Computed values

- antipolar o-ZrO2 (001) film (Pbca, freestanding, 6 cation layers thick), Miller indices referred to a 10.1 × 5.3 × 5.1 Å cell, clean surfaces, 2 Al substituting for Zr and 1 O vacancy per 53 Å² cell, dopants in the central layers: one-shot HSE06 on r²SCAN+rVV10 orbitals and geometries (remark: not checked against measurements; the doped film is only metastable; includes a rearrangement of a face) energy to dissolve Al from α-alumina, with the displaced host cations forming monoclinic ZrO2 1.180 eV per Al